Calculated properties

| compound | space group | system | functional | remark | volume [Å3/atom] |
|---|---|---|---|---|---|
| AgAuGa₄Pt₂ | No. 6 | - | DFT (PBEsol) | - | 16.4 |
| Ge₂Ru₄Si₂TiZr₂ | No. 71 | - | HISS | - | 15.4 |
| W2Co2Ni3 | Cmmm | spins parallel | r2SCAN meta-GGA | doubtful | 12.3 |
| B5P2AsSb2 | R3m | - | r2SCAN meta-GGA | - | 14.6 |
| AuPd₃Ta₄ | No. 6 | ε_biax = -0.5% in the (100) plane | HSE06 hybrid DFT | - | 16.6 |
| HfSTe | No. 166 | 8 GPa | r2SCAN+rVV10 | - | 22.9 |
| CoCr₆Ni | No. 187 | - | MEAM (force field) | - | 11.8 |
| Kr | No. 225 | - | rVV10 | - | 42.0 |
| AlMn₃Ta₂ | No. 65 | ε_biax = +2.4% in the (001) plane | DFT (PBEsol) | - | 13.8 |
| Ag₅AlPd | No. 1 | 8 GPa | r2SCAN meta-GGA | - | 15.6 |
| As₂CsMg₄Sb | No. 123 | ε_biax = -1% in the (100) plane | HSE06 hybrid DFT | - | 28.5 |
| ordered Ba₀.₂₅Ca₀.₇₅Se | No. 139 | - | DFT (PBEsol) | - | 28.3 |